A15 Nb; TM; near-Fermi-level density of states (DOS, window half-width ≈ 0.2 eV) 1.428 states/eV per atom